DFT results

Task: estimate the transition-state theory on HSE06-D3(BJ)//r²SCAN+rVV10 result for the reaction O-[C5H10F3Si]* + HfCl4 → O-HfCl3* + [C5H10F3Si]Cl at a full inhibitor layer of (dimethylamino)dimethyl(3,3,3-trifluoropropyl)silane (bound by SiMe2(C2H4CF3)(NMe2) + H* → SiC5H10F3* + C2H7N; 2.1 per nm²), less one molecule per cell, on non-crystalline SiO2 with 4.1 surface OH groups per square nanometer (1.45 nm² surface unit cell, gas-phase pressure of 10 Pa) (remark: not checked against measurements; one patch of a glass that a learned potential made; the slab has a lower form; with estimated vibrations).
Answer: log10 of the rate constant of the reaction from the adsorbed state in s⁻¹ (250 °C) 0.5

Q: What does r²SCAN+rVV10 give for the reaction Hf(NMe2)4 → HfC8H24N4(H)* (in which the surface's O-H bond parts, with what it took from the surface in brackets; Hf(NMe2)4 = tetrakis(dimethylamido)hafnium) at a full inhibitor layer of 1-hexyne (bound by BuCCH + OH* → C6H9* + H2O; 5.0 per nm²) on amorphous HfO2 with 6.7 OH per nm² (1.19 nm² cell) (remark: not checked against measurements; a product has no bond to the surface, and might desorb; one patch of a glass that a learned potential made; the inhibitors move aside, over an unknown barrier)?
A: The reaction energy (from the separated reactants to the adsorbed products) is 1.87 eV.